[r2SCAN solubility by mass action in a pair-diffusion simulation] 12-nm-thick silicon film containing 2×10²⁰ phosphorus atoms/cm³ on a wafer with 1×10¹⁷ boron atoms/cm³ after heat treatment at 950 °C for 0.7 seconds: active dopant at the surface = 11.9 10¹⁹ cm⁻³
[r2SCAN solubilities by mass action, with pair-diffusion equations] 60 nm Ge with [P] = 2×10¹⁹ cm⁻³ on a background of [Ga] = 1×10¹⁶ cm⁻³ (anneal: 633 °C, 27 s): active dopant at the surface = 1.93 10¹⁹ cm⁻³
[VASP (r2SCAN) with the Fermi model] Ge:As (30 nm, 2×10¹⁹ cm⁻³) on Ge:Ga (1×10¹⁷ cm⁻³) after 830 °C/20 s annealing: active dopant at the surface = 0.177 10¹⁹ cm⁻³